{"compound": "gaseous VF4⁻", "system": "triplet, anion of: vanadium tetrafluoride", "method": "ωB97X-D3(BJ)", "ZPVE [eV]": 0.204, "lowest harmonic vibrational frequency [cm-1]": 146, "highest harmonic frequency ω_max [cm-1]": 612}
{"compound": "single N-for-O substitution in an amorphous oxide with cation composition In:Ga:Zn = 3:1:1", "system": "charge +1, as N bonded to an O, with O bonded to In at 2.11 Å, In at 2.36 Å, and N bonded to Ga at 1.89 Å, In at 2.14 Å, In at 2.16 Å", "method": "r²SCAN", "remark": "a learned potential made the glass", "d_O-N [angstrom]": 1.482, "harmonic frequency of the defect's highest localized mode with the host clamped [cm-1]": 881, "Bader charge on that O atom [e]": -0.87, "Bader charge on that N atom [e]": -0.92}
{"compound": "F on O's site in amorphous In-Ga-Zn oxide (In:Ga:Zn = 1:3:6)", "system": "at an O site originally bonded to Ga at 1.82 Å, Ga at 1.83 Å, Zn at 1.98 Å, Fermi level at the conduction band minimum, against ½F2 and ½O2", "method": "DD-PBE0", "remark": "a learned potential made the glass; not checked against measurements; one site in one model", "ΔEf (charge +1) [eV]": 0.51}
{"compound": "reactant-side complex (gas-phase ligand exchange, HfCl₄ + SiH(CH₃)₃ → HfHCl₃ + SiCl(CH₃)₃)", "system": "spin-zero state", "method": "PBE0-D3(BJ)//ωB97X-D3(BJ)", "remark": "not checked against measurements", "enthalpy at 298 K with respect to the infinitely separated reactants [kJ/mol]": -33.6}
{"compound": "amorphous SiO₂ with 4.1 OH per 100 Å² of surface", "system": "reaction [CHO2]* + Hf(NMe2)4 → NMe2* + [CHO2]Hf(NMe2)3 (Hf(NMe2)4 = tetrakis(dimethylamido)hafnium) at a full inhibitor layer of HCOOH (bound by HCOOH + OH* → CHO2* + H2O; 4.1 per nm²), less one molecule per cell,, 1.45 nm² supercell", "method": "HSE06-D3(BJ)//r²SCAN+rVV10", "remark": "not checked against measurements; one patch of a glass that a learned potential made; the slab has a lower form", "ΔEr for forming the adsorbed products from the non-interacting reactants [eV]": -1.59, "overall reaction energy, separated reactants to separated products [eV]": -0.89}
{"compound": "atomic O on the Si-terminated PtSi(011) surface", "system": "axes b < a < c, the most weakly bound atom of an adsorbed layer of 10.1 O atoms/nm² (8 per cell), with the others left on the surface, most stable site", "method": "rev-vdW-DF2", "remark": "metastable, as a structure with a displaced host atom lies over 1 eV lower", "vertical offset of O above the highest atoms of the clean substrate [angstrom]": 1.14, "O–Si nearest-neighbour distance [angstrom]": 1.58, "distance from O to its nearest O neighbor in the adlayer [angstrom]": 2.79, "atoms-in-molecules (AIM) charge of oxygen [e]": -1.28}
{"compound": "amorphous HfO2 with 6.7 OH per nm²", "system": "full inhibitor layer of hexanethiol (bound by HexSH + OH* → C6H13S* + H2O), 1.19 nm² cell, 4.2 molecules per nm²", "method": "rev-vdW-DF2//r²SCAN+rVV10", "remark": "r2SCAN+rVV10 missed its lab check on layers' densities and losses; one patch of a glass that a learned potential made; the full layer is unfavourable at 200 °C and 100 Pa", "mean energy of reaction per molecule [eV]": -0.11, "re-adsorption reaction energy of the least strongly bound molecule [eV]": 0.09}
{"compound": "*Ta(CH₃)Cl → *TaCl + *CH₃ on the Si-terminated (10-12) facet of TaSi₂", "method": "r²SCAN+rVV10//rev-vdW-DF2", "remark": "the same calculation in rev-vdW-DF2 missed its lab check", "activation energy (Ea) relative to the adsorbed reactant state [eV]": 0.61}
{"compound": "am-Al₂O₃ with a surface F concentration of 7.2 at./nm²", "system": "C atom (bonded to 3 H and In; one of 2 alike) of intact adsorbed InMe3, coverage = 0.90/nm2", "method": "PBEsol ΔSCF on r²SCAN+rVV10 geometries", "remark": "not checked against measurements; one small patch, and a learned potential made the glass; the surface is metastable, as it has a lower form; at best metastable, as a reacted form is lower; a bond of the surface opens", "chemical shift ΔEb of the C 1s core level relative to C with 3 H and one In as bonded neighbours in an isolated In(CH3)3 molecule [eV]": 1.23}
{"compound": "amorphous gallium-zinc oxide (1:5 Ga:Zn)", "system": "Zn atom (bonded to 4 O; 3.73 Å from the defect) at an O vacancy (charge 0; the missing O was bonded to 4 Zn; nearest metals Zn at 1.5 Å, Zn at 1.6 Å, Zn at 2.3 Å, Zn at 2.4 Å and Zn at 3.6 Å)", "method": "r²SCAN", "remark": "such values missed their lab check; a learned potential made the glass", "nuclear quadrupole coupling constant C_Q of ⁶⁷Zn [MHz]": 16.4, "EFG asymmetry parameter η": 0.85}
{"compound": "bare Pt(111)", "system": "reaction SiMe3(NMe2) → SiMe3* + NMe2* (SiMe3(NMe2) = (dimethylamino)trimethylsilane), 1.07 nm² cell, gas at 10 Pa", "method": "transition-state theory on rev-vdW-DF2//r²SCAN+rVV10", "remark": "this method missed its lab check on sticking probabilities; its electronic state is in doubt; with estimated vibrations", "log10 k_fwd (k_fwd in s⁻¹, adsorbed reactant) at 250 °C": 2.8}
{"compound": "titanium trialuminide", "space_group": "I4/mmm", "system": "point defect Ta(Ti)", "method": "r²SCAN", "QTAIM atomic charge q(Ta) [e]": -0.96, "magnetic moment on the Ta atom [Bohr magnetons]": 0.0, "defect relaxation volume [Å3]": -0.1, "minimum Ta-Al distance [angstrom]": 2.72}